Relaxed structures from a DFT study of these cases:
- tetrakis(ethylmethylamido)hafnium adsorbed on Si(110), with one H on each top Si atom
- the reaction Si-H* + Hf(NEtMe)4 → Si-Hf(NEtMe)3* + HNEtMe (Hf(NEtMe)4 = tetrakis(ethylmethylamido)hafnium) on Si(110), with one H on each top Si atom
- the reaction Si-H* + Hf(NEtMe)4 → Si-NEtMe* + HfH(NEtMe)3 (Hf(NEtMe)4 = tetrakis(ethylmethylamido)hafnium) on Si(110), with one H on each top Si atom

They can include metastable forms and reference structures, such as a clean host or a free molecule. Learned potentials proposed many of the starting structures, and made any amorphous part.

A slab (C12H56HfN4Si60), relaxed in r2SCAN+rVV10 with the first 24 atoms held:
133
Lattice="11.531 0 0 0 10.8715 0 0 0 32.5" pbc="T T F"
H 0 0.874 6
H 3.844 0.874 6
H 7.687 0.874 6
H 1.922 3.203 6
H 5.766 3.203 6
H 9.609 3.203 6
H 0 6.31 6
H 3.844 6.31 6
H 7.687 6.31 6
H 1.922 8.639 6
H 5.766 8.639 6
H 9.609 8.639 6
Si 0 0 7.214
Si 3.844 0 7.214
Si 7.687 0 7.214
Si 1.922 4.077 7.214
Si 5.766 4.077 7.214
Si 9.609 4.077 7.214
Si 0 5.436 7.214
Si 3.844 5.436 7.214
Si 7.687 5.436 7.214
Si 1.922 9.513 7.214
Si 5.766 9.513 7.214
Si 9.609 9.513 7.214
Si -0.001 1.358 9.131
Si 3.843 1.358 9.13
Si 7.688 1.36 9.124
Si 1.921 2.717 9.13
Si 5.765 2.717 9.126
Si 9.61 2.719 9.132
Si 0 6.795 9.127
Si 3.842 6.797 9.128
Si 7.688 6.795 9.129
Si 1.921 8.155 9.13
Si 5.766 8.154 9.129
Si 9.61 8.153 9.13
Si 1.922 4.077 11.049
Si 5.764 4.08 11.04
Si 0 5.437 11.045
Si 3.842 5.437 11.045
Si 7.688 5.438 11.048
Si 3.843 10.868 11.048
Si 7.689 10.87 11.037
Si 11.529 0.001 11.053
Si 9.609 4.079 11.053
Si 1.92 9.511 11.052
Si 5.766 9.511 11.05
Si 9.609 9.509 11.052
Si 7.688 1.365 12.944
Si 3.844 1.355 12.966
Si 11.528 1.364 12.972
Si 1.924 2.715 12.967
Si 5.764 2.717 12.952
Si 9.608 2.73 12.982
Si -0.001 6.794 12.965
Si 3.845 6.788 12.97
Si 7.685 6.791 12.972
Si 1.923 8.152 12.974
Si 5.764 8.151 12.972
Si 9.607 8.154 12.978
Si 0.001 -0.001 14.885
Si 7.68 0.006 14.851
Si 1.925 4.078 14.879
Si 5.769 4.063 14.872
Si 9.606 4.096 14.906
Si 0.01 5.427 14.874
Si 3.85 5.416 14.881
Si 7.673 5.426 14.886
Si 1.92 9.523 14.884
Si 5.767 9.524 14.881
Si 9.603 9.537 14.883
Si 3.844 10.865 14.884
H 7.669 0.922 16.027
H 0.003 0.874 16.099
H 3.846 0.871 16.096
H 1.918 3.205 16.095
H 5.79 3.162 16.065
H 9.603 3.217 16.118
H 0.055 6.327 16.065
H 3.846 6.306 16.082
H 7.622 6.312 16.087
H 1.919 8.652 16.101
H 5.782 8.657 16.101
H 9.591 8.677 16.108
H 9.484 6.754 17.295
H 9.129 1.051 17.734
H 4.359 4.211 17.813
H 5.697 5.369 17.754
H 10.112 5.228 17.884
H 6.636 1.439 18.15
C 9.687 6.182 18.214
H 7.45 7.64 18.174
H 10.846 2.868 18.406
C 5.023 4.837 18.431
H 7.136 10.623 18.352
H 0.12 7.06 18.47
C 8.703 1.184 18.743
C 7.247 0.762 18.753
H 4.389 5.593 18.918
N 8.439 5.92 18.905
C 10.728 6.934 19.041
C 7.656 7.123 19.125
N 8.884 2.55 19.18
H 10.375 7.929 19.319
H 9.281 0.511 19.399
C 10.288 2.882 19.355
N 5.779 4.033 19.367
H 4.312 2.543 19.556
H 6.686 6.877 19.57
Hf 7.785 4.167 19.731
H 6.851 0.767 19.771
H 10.405 3.891 19.781
H 8.146 7.844 19.794
H 10.959 6.389 19.959
H 10.787 2.191 20.05
C 4.939 3.185 20.199
H 3.335 4.584 20.672
H 5.586 2.507 20.766
C 4.053 3.942 21.184
H 3.488 3.245 21.807
N 7.983 4.237 21.764
H 4.669 4.565 21.837
H 7.213 6.193 21.806
H 9.034 2.459 21.988
C 7.604 5.433 22.49
C 8.558 3.214 22.622
H 6.77 2.032 22.94
H 8.463 5.879 23.015
H 9.356 3.654 23.243
H 6.82 5.25 23.238
C 7.546 2.522 23.533
H 8.036 1.765 24.149
H 7.058 3.229 24.205

A slab (C12H56HfN4Si60), relaxed in r2SCAN+rVV10 with the first 24 atoms held:
133
Lattice="11.531 0 0 0 10.8715 0 0 0 32.5" pbc="T T F"
H 0 0.874 6
H 3.844 0.874 6
H 7.687 0.874 6
H 1.922 3.203 6
H 5.766 3.203 6
H 9.609 3.203 6
H 0 6.31 6
H 3.844 6.31 6
H 7.687 6.31 6
H 1.922 8.639 6
H 5.766 8.639 6
H 9.609 8.639 6
Si 0 0 7.214
Si 3.844 0 7.214
Si 7.687 0 7.214
Si 1.922 4.077 7.214
Si 5.766 4.077 7.214
Si 9.609 4.077 7.214
Si 0 5.436 7.214
Si 3.844 5.436 7.214
Si 7.687 5.436 7.214
Si 1.922 9.513 7.214
Si 5.766 9.513 7.214
Si 9.609 9.513 7.214
Si -0.001 1.358 9.13
Si 3.844 1.359 9.127
Si 7.688 1.359 9.128
Si 1.922 2.717 9.125
Si 5.766 2.718 9.128
Si 9.609 2.719 9.129
Si -0.001 6.796 9.129
Si 3.844 6.797 9.127
Si 7.688 6.795 9.13
Si 1.921 8.154 9.129
Si 5.767 8.154 9.13
Si 9.609 8.154 9.13
Si 1.922 4.082 11.037
Si 5.765 4.08 11.045
Si 9.609 4.08 11.047
Si -0.001 5.439 11.049
Si 3.844 5.44 11.047
Si 1.921 9.511 11.049
Si 3.845 10.867 11.043
Si 7.688 10.87 11.047
Si 11.529 10.868 11.049
Si 7.686 5.439 11.052
Si 5.768 9.51 11.052
Si 9.608 9.508 11.053
Si 1.922 2.72 12.948
Si 0.001 1.36 12.965
Si 3.843 1.36 12.955
Si 7.686 1.364 12.961
Si 5.763 2.722 12.963
Si 9.611 2.719 12.964
Si 0.001 6.791 12.977
Si 3.844 6.799 12.969
Si 7.685 6.786 12.982
Si 9.607 8.15 12.978
Si 1.92 8.155 12.973
Si 5.768 8.159 12.98
Si 3.836 0.004 14.872
Si 7.69 0.007 14.877
Si 1.928 4.074 14.862
Si 5.753 4.074 14.885
Si 9.616 4.074 14.883
Si 0.006 5.418 14.887
Si 3.84 5.427 14.876
Si 7.687 5.409 14.895
Si 1.921 9.526 14.882
Si 5.764 9.537 14.891
Si 9.608 9.528 14.883
Si 0 10.87 14.882
H 1.943 3.159 16.04
H 0 0.874 16.095
H 3.812 0.902 16.066
H 7.705 0.903 16.074
H 5.706 3.178 16.081
H 9.636 3.18 16.081
H 0.011 6.288 16.103
H 3.83 6.305 16.086
H 7.699 6.295 16.099
H 1.926 8.656 16.1
H 5.766 8.66 16.103
H 9.604 8.661 16.102
H 7.561 3.64 17.413
H 5.825 5.337 17.617
H 5.385 1.15 17.843
H 1.82 1.955 17.839
H 2.462 5.009 18.002
H 0.955 4.09 18.084
H 4.957 10.346 18.219
H 6.661 10.845 18.156
C 5.655 0.287 18.474
C 7.541 3.474 18.504
H 2.797 0.756 18.686
H 7.714 2.401 18.652
H 9.647 3.925 18.708
C 1.663 4.679 18.671
C 5.8 5.149 18.703
C 2.206 1.665 18.827
H 8.605 5.325 18.948
N 6.227 3.802 19.027
H 4.769 5.315 19.032
H 1.134 5.56 19.041
C 8.694 4.253 19.131
H 6.419 5.922 19.18
N 3.009 2.698 19.447
H 1.337 1.403 19.45
C 2.233 3.868 19.833
N 5.612 0.634 19.882
Hf 4.966 2.554 20.043
H 8.727 4.093 20.211
H 2.871 4.522 20.443
H 1.401 3.56 20.489
H 5.392 9.523 20.511
H 7.051 10.101 20.463
C 6.023 10.403 20.722
H 5.263 5.982 21.734
H 6.882 4.116 21.933
N 5.004 3.227 21.958
C 5.945 10.735 22.199
H 6.573 0.724 22.44
H 3.218 2.2 22.37
H 4.921 0.108 22.489
C 5.984 4.118 22.558
C 5.5 5.558 22.713
H 6.274 9.885 22.799
C 3.929 2.868 22.866
H 3.357 3.739 23.216
H 6.27 6.179 23.177
H 4.605 5.62 23.335
H 6.285 3.725 23.543
H 4.312 2.345 23.754

A slab (C12H56HfN4Si60), relaxed in r2SCAN+rVV10 with the first 24 atoms held:
133
Lattice="11.531 0 0 0 10.8715 0 0 0 32.5" pbc="T T F"
H 0 0.874 6
H 3.844 0.874 6
H 7.687 0.874 6
H 1.922 3.203 6
H 5.766 3.203 6
H 9.609 3.203 6
H 0 6.31 6
H 3.844 6.31 6
H 7.687 6.31 6
H 1.922 8.639 6
H 5.766 8.639 6
H 9.609 8.639 6
Si 0 0 7.214
Si 3.844 0 7.214
Si 7.687 0 7.214
Si 1.922 4.077 7.214
Si 5.766 4.077 7.214
Si 9.609 4.077 7.214
Si 0 5.436 7.214
Si 3.844 5.436 7.214
Si 7.687 5.436 7.214
Si 1.922 9.513 7.214
Si 5.766 9.513 7.214
Si 9.609 9.513 7.214
Si 0 1.359 9.128
Si 3.845 1.358 9.13
Si 7.687 1.358 9.13
Si 1.922 2.716 9.126
Si 5.766 2.718 9.131
Si 9.609 2.717 9.126
Si 0 6.797 9.129
Si 3.845 6.796 9.125
Si 7.687 6.795 9.128
Si 1.923 8.155 9.129
Si 5.766 8.155 9.13
Si 9.608 8.155 9.13
Si 1.922 4.077 11.042
Si 9.61 4.077 11.043
Si 0.001 5.436 11.047
Si 3.845 5.435 11.04
Si 7.688 5.435 11.045
Si 1.923 9.515 11.048
Si 0 10.87 11.046
Si 3.848 0.002 11.052
Si 7.686 0.003 11.053
Si 5.766 4.076 11.053
Si 5.768 9.511 11.052
Si 9.608 9.513 11.051
Si 0.002 1.355 12.965
Si 3.848 1.363 12.972
Si 7.685 1.364 12.973
Si 1.922 2.716 12.958
Si 5.766 2.732 12.986
Si 9.613 2.715 12.958
Si 0.002 6.792 12.97
Si 3.841 6.797 12.954
Si 7.69 6.789 12.967
Si 1.921 8.156 12.967
Si 5.768 8.151 12.973
Si 9.611 8.151 12.97
Si 1.922 4.076 14.87
Si 5.76 4.108 14.902
Si 9.62 4.074 14.87
Si 0.004 5.423 14.881
Si 3.829 5.439 14.865
Si 7.703 5.424 14.881
Si 1.923 9.519 14.881
Si 5.766 9.524 14.883
Si 9.61 9.518 14.881
Si 0.001 10.862 14.88
Si 3.842 10.866 14.882
Si 7.691 10.864 14.882
H 3.78 6.347 16.049
H 0 0.865 16.093
H 3.837 0.869 16.095
H 7.694 0.864 16.097
H 1.932 3.185 16.07
H 5.736 3.241 16.118
H 9.637 3.179 16.066
H 0.001 6.295 16.095
H 7.745 6.326 16.071
H 1.924 8.645 16.095
H 9.609 8.647 16.097
H 5.767 8.654 16.099
H 7.72 2.855 17.45
H 6.05 6.662 17.494
H 5.682 1.635 17.699
H 2.318 4.792 17.977
H 4.785 5.575 18.07
H 8.066 5.175 18.291
C 5.334 6.5 18.316
H 4.59 7.309 18.275
H 9.558 4.232 18.414
C 7.762 3.043 18.536
H 0.926 5.63 18.683
C 5.734 1.817 18.784
C 8.536 4.325 18.789
C 1.688 4.868 18.867
H 8.322 2.188 18.957
H 1.179 3.911 19
N 6.42 3.059 19.084
H 7.704 7.487 19.13
H 5.834 9.136 19.08
H 6.247 0.95 19.229
H 4.707 1.831 19.158
N 5.992 6.371 19.6
H 8.597 4.554 19.858
H 3.015 6.2 19.904
C 6.918 7.437 19.906
C 6.27 8.814 20.028
C 2.538 5.23 20.082
Hf 5.592 4.503 20.281
H 7.013 9.56 20.319
H 2.448 2.439 20.351
N 3.568 4.258 20.399
H 7.423 7.186 20.844
H 5.477 8.804 20.779
C 3.054 3.057 21.028
H 1.88 5.368 20.957
H 3.879 2.427 21.382
H 7.829 2.758 21.443
H 2.432 3.296 21.904
N 6.487 4.236 22.105
C 7.558 3.29 22.357
H 5.292 6.695 22.392
H 8.46 3.791 22.741
H 4.086 5.458 22.772
H 7.266 2.538 23.106
C 5.002 5.937 23.126
C 6.112 4.92 23.33
H 6.996 5.427 23.752
H 5.798 4.186 24.092
H 4.776 6.45 24.062

A slab (C12H56HfN4Si60), relaxed in r2SCAN+rVV10 with the first 24 atoms held:
133
Lattice="11.531 0 0 0 10.8715 0 0 0 32.5" pbc="T T F"
H 0 0.874 6
H 3.844 0.874 6
H 7.687 0.874 6
H 1.922 3.203 6
H 5.766 3.203 6
H 9.609 3.203 6
H 0 6.31 6
H 3.844 6.31 6
H 7.687 6.31 6
H 1.922 8.639 6
H 5.766 8.639 6
H 9.609 8.639 6
Si 0 0 7.214
Si 3.844 0 7.214
Si 7.687 0 7.214
Si 1.922 4.077 7.214
Si 5.766 4.077 7.214
Si 9.609 4.077 7.214
Si 0 5.436 7.214
Si 3.844 5.436 7.214
Si 7.687 5.436 7.214
Si 1.922 9.513 7.214
Si 5.766 9.513 7.214
Si 9.609 9.513 7.214
Si 0.001 1.357 9.13
Si 3.844 1.358 9.13
Si 7.687 1.358 9.129
Si 1.922 2.717 9.127
Si 5.765 2.717 9.13
Si 9.61 2.716 9.125
Si 0.001 6.796 9.129
Si 3.844 6.796 9.128
Si 7.687 6.796 9.128
Si 1.923 8.155 9.13
Si 5.765 8.154 9.127
Si 9.609 8.154 9.129
Si 7.687 -0.001 11.05
Si 1.922 4.078 11.043
Si 5.766 4.077 11.049
Si 9.611 4.079 11.038
Si 0.001 5.438 11.049
Si 3.844 5.436 11.046
Si 7.688 5.436 11.045
Si 5.765 9.511 11.046
Si 3.844 0 11.052
Si 1.923 9.511 11.053
Si 9.609 9.512 11.05
Si 0.001 10.87 11.05
Si -0.001 1.36 12.968
Si 3.844 1.362 12.972
Si 7.689 1.364 12.966
Si 1.921 2.72 12.961
Si 5.766 2.722 12.973
Si 9.61 2.723 12.954
Si -0.001 6.793 12.975
Si 3.844 6.787 12.971
Si 7.688 6.79 12.968
Si 5.766 8.149 12.963
Si 1.924 8.151 12.974
Si 9.608 8.153 12.971
Si 1.915 4.079 14.876
Si 5.77 4.085 14.89
Si 9.606 4.079 14.87
Si 3.842 5.418 14.885
Si 7.686 5.431 14.886
Si 11.527 5.423 14.887
Si 1.924 9.521 14.884
Si 5.77 9.526 14.865
Si 9.61 9.522 14.881
Si 0.001 10.865 14.881
Si 3.846 10.865 14.883
Si 7.69 10.869 14.877
H 9.62 3.16 16.047
H 0 0.866 16.096
H 3.854 0.865 16.101
H 7.683 0.868 16.094
H 1.9 3.177 16.067
H 5.783 3.203 16.097
H 3.838 6.316 16.079
H 7.673 6.323 16.086
H 11.528 6.292 16.105
H 1.923 8.648 16.1
H 5.781 8.647 16.07
H 9.607 8.648 16.096
H 3.805 3.058 17.541
H 9.275 5.256 17.544
H 5.681 7.154 17.809
H 8.243 3.91 17.995
H 6.15 2.111 18.102
H 4.086 7.869 18.077
H 3.14 5.409 18.189
H 8.841 7.408 18.347
H 1.806 4.261 18.381
C 8.824 4.742 18.41
C 5.078 7.718 18.533
C 3.762 3.373 18.597
H 5.551 8.706 18.627
H 10.576 3.496 18.701
C 2.798 4.535 18.747
H 3.369 2.502 19.148
C 5.949 2.515 19.106
N 5.089 3.684 19.079
N 7.927 5.651 19.092
C 9.949 4.18 19.279
C 8.52 6.961 19.302
H 6.926 2.754 19.556
H 5.515 1.705 19.712
H 10.591 4.974 19.664
H 2.704 4.829 19.796
N 4.994 6.997 19.787
H 7.793 7.644 19.753
Hf 6.066 5.277 19.884
H 9.397 6.938 19.964
H 9.538 3.634 20.132
H 3.151 7.828 20.339
H 4.821 9.699 20.554
C 4.146 7.636 20.775
C 4.71 8.941 21.331
H 3.999 6.933 21.6
H 5.69 8.767 21.782
H 5.047 3.15 21.894
N 6.229 4.856 21.867
H 7.713 6.333 22.054
H 4.047 9.347 22.097
C 5.545 3.812 22.61
C 7.177 5.605 22.672
H 3.729 4.893 23.078
H 7.932 4.947 23.127
H 6.282 3.196 23.151
H 6.695 6.168 23.482
C 4.507 4.333 23.601
H 4.034 3.507 24.136
H 4.956 4.993 24.345

A slab (C12H56HfN4Si60), relaxed in r2SCAN+rVV10 with the first 24 atoms held:
133
Lattice="11.531 0 0 0 10.8715 0 0 0 32.5" pbc="T T F"
H 0 0.874 6
H 3.844 0.874 6
H 7.687 0.874 6
H 1.922 3.203 6
H 5.766 3.203 6
H 9.609 3.203 6
H 0 6.31 6
H 3.844 6.31 6
H 7.687 6.31 6
H 1.922 8.639 6
H 5.766 8.639 6
H 9.609 8.639 6
Si 0 0 7.214
Si 3.844 0 7.214
Si 7.687 0 7.214
Si 1.922 4.077 7.214
Si 5.766 4.077 7.214
Si 9.609 4.077 7.214
Si 0 5.436 7.214
Si 3.844 5.436 7.214
Si 7.687 5.436 7.214
Si 1.922 9.513 7.214
Si 5.766 9.513 7.214
Si 9.609 9.513 7.214
Si -0.001 1.357 9.13
Si 3.843 1.36 9.128
Si 7.688 1.361 9.128
Si 1.92 2.717 9.128
Si 5.765 2.719 9.129
Si 9.611 2.718 9.128
Si 0 6.795 9.129
Si 3.843 6.795 9.129
Si 7.688 6.794 9.13
Si 1.921 8.154 9.131
Si 5.766 8.151 9.123
Si 9.609 8.154 9.13
Si 3.844 0 11.045
Si 7.686 0.002 11.047
Si 1.921 4.076 11.047
Si 5.765 4.078 11.048
Si 9.611 4.075 11.047
Si 3.841 5.436 11.049
Si 7.69 5.432 11.048
Si 5.767 9.512 11.036
Si 0 5.439 11.051
Si 1.922 9.515 11.051
Si 9.605 9.513 11.051
Si 11.529 10.87 11.05
Si 5.77 8.143 12.942
Si -0.001 1.359 12.969
Si 3.848 1.356 12.966
Si 7.683 1.357 12.972
Si 1.923 2.716 12.966
Si 5.764 2.721 12.967
Si 9.607 2.716 12.966
Si -0.001 6.809 12.967
Si 3.841 6.797 12.967
Si 7.688 6.78 12.974
Si 1.924 8.166 12.978
Si 9.601 8.156 12.975
Si 1.915 4.1 14.865
Si 5.75 4.069 14.892
Si 9.615 4.084 14.876
Si 3.844 5.432 14.881
Si 7.678 5.41 14.894
Si 11.526 5.44 14.87
Si 1.928 9.536 14.896
Si 5.771 9.495 14.851
Si 9.606 9.525 14.889
Si 3.867 10.859 14.876
Si 7.678 10.861 14.886
Si 11.528 10.87 14.886
H 5.756 8.576 16.028
H 3.936 0.863 16.083
H 7.651 0.872 16.094
H 11.513 0.882 16.093
H 1.891 3.228 16.078
H 5.699 3.173 16.091
H 9.658 3.198 16.08
H 0 6.305 16.091
H 3.838 6.305 16.097
H 7.686 6.296 16.1
H 1.929 8.659 16.108
H 9.608 8.65 16.103
H 7.623 3.705 17.331
H 2.72 2.118 17.635
H 2.021 0.512 17.673
H 5.726 5.035 17.803
H 7.279 9.82 17.757
H 5.544 9.998 17.98
C 2.363 1.342 18.316
H 7.963 2.263 18.295
C 7.53 3.264 18.336
H 3.525 4.02 18.349
H 0.385 2.215 18.431
H 6.207 7.693 18.451
C 6.484 9.836 18.523
N 6.147 3.217 18.761
C 5.578 4.55 18.786
H 8.149 3.883 19.007
N 3.475 0.901 19.13
C 1.176 1.881 19.109
C 4.097 4.544 19.12
H 3.065 9.689 19.076
H 3.708 5.562 19.188
C 6.436 8.463 19.192
N 6.689 0.089 19.416
H 8.799 10.861 19.367
H 6.119 5.184 19.51
H 7.392 8.203 19.65
Hf 5.317 1.573 19.677
H 1.483 2.73 19.724
H 0.748 1.122 19.766
C 3.229 10.505 19.797
H 5.668 8.432 19.968
C 7.97 0.071 20.09
H 3.912 4.058 20.085
H 4.097 10.216 20.41
H 2.367 10.535 20.477
H 8.12 0.997 20.653
H 8.071 10.114 20.803
H 7.021 3.188 21.496
N 5.264 2.054 21.659
H 3.351 1.336 22.04
C 6.342 2.811 22.266
C 4.225 1.681 22.603
H 5.956 3.683 22.816
H 6.943 2.22 22.971
H 4.948 10.564 23.059
H 3.897 2.573 23.162
C 4.638 0.594 23.593
H 5.471 0.917 24.22
H 3.807 0.336 24.253

A slab (C9H47HfN3Si60), relaxed in r2SCAN+rVV10 with the first 24 atoms held:
120
Lattice="11.531 0 0 0 10.8715 0 0 0 32.5" pbc="T T F"
H 0 0.874 6
H 3.844 0.874 6
H 7.687 0.874 6
H 1.922 3.203 6
H 5.766 3.203 6
H 9.609 3.203 6
H 0 6.309 6
H 3.844 6.309 6
H 7.687 6.309 6
H 1.922 8.639 6
H 5.766 8.639 6
H 9.609 8.639 6
Si 0 0 7.214
Si 3.844 0 7.214
Si 7.687 0 7.214
Si 1.922 4.077 7.214
Si 5.766 4.077 7.214
Si 9.609 4.077 7.214
Si 0 5.436 7.214
Si 3.844 5.436 7.214
Si 7.687 5.436 7.214
Si 1.922 9.513 7.214
Si 5.766 9.513 7.214
Si 9.609 9.513 7.214
Si 3.846 1.36 9.13
Si 7.689 1.361 9.126
Si 11.528 1.358 9.131
Si 1.921 2.715 9.128
Si 5.768 2.72 9.126
Si 9.608 2.72 9.127
Si 0 6.796 9.125
Si 3.843 6.796 9.126
Si 7.689 6.787 9.148
Si 5.769 8.148 9.118
Si 1.921 8.155 9.128
Si 9.607 8.151 9.128
Si 7.689 0 11.043
Si 1.922 4.075 11.045
Si 5.77 4.081 11.041
Si 9.607 4.078 11.045
Si 0 5.434 11.039
Si 3.844 5.434 11.041
Si 1.921 9.517 11.046
Si 5.771 9.509 11.027
Si 9.605 9.507 11.048
Si 3.848 10.869 11.049
Si 7.69 5.442 11.094
Si 11.527 10.87 11.053
Si 5.78 8.14 12.93
Si 3.851 1.361 12.968
Si 7.684 1.37 12.955
Si 11.527 1.366 12.97
Si 1.925 2.714 12.965
Si 5.765 2.732 12.958
Si 9.606 2.728 12.966
Si 0.001 6.795 12.955
Si 3.845 6.801 12.954
Si 9.6 8.142 12.966
Si 1.922 8.154 12.962
Si 7.69 6.765 13.063
Si 5.771 9.509 14.819
Si 1.926 4.091 14.868
Si 5.803 4.111 14.856
Si 9.562 4.117 14.861
Si 3.857 5.424 14.853
Si 11.519 5.417 14.851
Si 1.924 9.519 14.877
Si 9.611 9.53 14.859
Si 0.004 10.869 14.881
Si 3.852 10.856 14.877
Si 7.684 10.863 14.858
Si 7.678 5.527 15.096
H 5.694 3.176 16.016
H 9.657 3.194 16.038
H 0.011 6.321 16.04
H 5.801 8.569 15.976
H 3.872 0.845 16.103
H 7.668 0.846 16.089
H 0.002 0.863 16.103
H 1.937 3.22 16.086
H 3.841 6.311 16.063
H 1.922 8.647 16.096
H 9.591 8.655 16.073
H 8.157 3.207 17.612
H 11.333 3.885 17.618
H 5.171 7.378 17.693
H 6.578 2.467 17.794
H 5.886 9.869 17.835
Hf 7.739 6.018 17.883
H 11.255 7.071 17.943
H 4.039 4.645 17.984
H 9.725 7.913 18.116
H 4.175 9.529 18.126
H 4.408 2.95 18.305
C 7.302 3.121 18.293
H 0.782 5.093 18.456
C 10.344 7.117 18.549
C 5.185 9.375 18.51
C 0.046 4.299 18.598
N 6.746 4.43 18.596
N 9.617 5.857 18.579
C 5.486 7.882 18.618
C 4.305 3.933 18.768
N 6.889 7.565 18.864
H 7.649 2.616 19.205
H 0.517 3.512 19.191
C 10.319 4.805 19.296
H 9.629 3.97 19.443
H 4.86 7.461 19.424
H 3.476 3.882 19.479
C 5.586 4.368 19.474
H 5.25 9.86 19.485
H 10.622 7.437 19.565
H 5.436 5.354 19.919
H 7.529 9.305 19.908
C 7.416 8.223 20.046
H 5.803 3.678 20.303
H 10.583 5.173 20.3
H 8.394 7.814 20.304
H 6.752 8.067 20.908

A slab (C9H47HfN3Si60), relaxed in r2SCAN+rVV10 with the first 24 atoms held:
120
Lattice="11.531 0 0 0 10.8715 0 0 0 32.5" pbc="T T F"
H 0 0.874 6
H 3.844 0.874 6
H 7.687 0.874 6
H 1.922 3.203 6
H 5.766 3.203 6
H 9.609 3.203 6
H 0 6.31 6
H 3.844 6.31 6
H 7.687 6.31 6
H 1.922 8.639 6
H 5.766 8.639 6
H 9.609 8.639 6
Si 0 0 7.214
Si 3.844 0 7.214
Si 7.687 0 7.214
Si 1.922 4.077 7.214
Si 5.766 4.077 7.214
Si 9.609 4.077 7.214
Si 0 5.436 7.214
Si 3.844 5.436 7.214
Si 7.687 5.436 7.214
Si 1.922 9.513 7.214
Si 5.766 9.513 7.214
Si 9.609 9.513 7.214
Si 3.846 1.358 9.132
Si 7.688 1.36 9.125
Si 11.529 1.359 9.131
Si 1.923 2.716 9.13
Si 5.767 2.72 9.125
Si 9.608 2.72 9.126
Si 0.001 6.797 9.124
Si 3.843 6.797 9.127
Si 5.768 8.15 9.123
Si 9.607 8.149 9.125
Si 1.922 8.154 9.126
Si 7.687 6.787 9.15
Si 1.925 4.08 11.046
Si 5.767 4.084 11.037
Si 9.607 4.087 11.036
Si 0.001 5.438 11.04
Si 3.845 5.441 11.048
Si 1.922 9.513 11.044
Si 5.771 9.504 11.04
Si 9.604 9.502 11.045
Si 7.688 10.867 11.038
Si 11.527 10.866 11.05
Si 7.686 5.446 11.1
Si 3.847 10.864 11.051
Si 7.69 1.381 12.934
Si 5.761 2.722 12.942
Si 9.611 2.735 12.948
Si 3.846 1.354 12.97
Si 11.528 1.371 12.958
Si 1.925 2.716 12.964
Si -0.001 6.796 12.96
Si 3.847 6.801 12.971
Si 5.781 8.145 12.959
Si 9.596 8.138 12.964
Si 1.921 8.153 12.961
Si 7.685 6.76 13.081
Si 7.694 0.021 14.839
Si 5.801 4.083 14.846
Si 5.788 9.537 14.842
Si 9.609 9.547 14.837
Si 0.003 0.009 14.868
Si 1.919 4.086 14.873
Si 9.568 4.103 14.853
Si 3.861 5.405 14.863
Si 11.516 5.417 14.858
Si 1.914 9.524 14.869
Si 3.849 10.855 14.886
Si 7.677 5.494 15.106
H 5.694 3.141 16
H 9.676 3.16 16.012
H 5.868 8.641 16.033
H 3.85 0.85 16.108
H 7.701 0.877 16.068
H 11.529 0.87 16.093
H 1.919 3.213 16.091
H -0.001 6.312 16.056
H 3.865 6.272 16.087
H 1.878 8.645 16.08
H 9.582 8.678 16.052
H 4.083 8.345 17.185
H 8.272 3.373 17.601
H 6.814 2.407 17.666
H 11.023 3.886 17.789
Hf 7.511 5.964 17.876
H 9.593 7.972 17.906
H 3.965 4.167 18.006
H 11.108 7.113 18.022
H 4.575 2.526 18.193
C 7.421 3.111 18.245
H 6.442 9.712 18.155
C 4.068 8.314 18.273
N 6.502 7.616 18.448
H 0.53 5.139 18.473
H 4.849 6.338 18.451
C 10.135 7.24 18.51
N 6.675 4.299 18.632
N 9.393 5.994 18.599
H 3.073 7.991 18.586
H 4.223 9.326 18.649
C 4.331 3.44 18.736
C 11.31 4.385 18.716
H 8 9.068 18.665
C 5.109 7.342 18.814
C 6.923 8.957 18.791
H 7.823 2.583 19.122
H 3.518 3.212 19.43
H 0.25 3.648 19.37
C 10.089 4.994 19.4
C 5.539 3.991 19.489
H 10.302 7.677 19.505
H 9.384 4.198 19.653
H 6.68 9.198 19.836
H 5.019 7.309 19.913
H 5.25 4.894 20.032
H 5.859 3.265 20.25
H 10.394 5.453 20.353
